According to r²SCAN, a Zn atom (bonded to 4 O; 3.82 Å from the defect) at interstitial H (charge -1; as a hydroxyl; nearest metals Zn at 2.6 Å, Zn at 2.7 Å, In at 2.7 Å, In at 2.9 Å and Zn at 3.4 Å) in amorphous InGaZnO₄ (remark: such values missed their lab check; a learned potential made the glass; it may ionize in a larger cell; metals trap two of the electrons, and in HSE06 such forms are almost never as stable as charge +1) has a ⁶⁷Zn quadrupole coupling constant (C_Q) of 18.9 MHz and a ηQ of 0.71.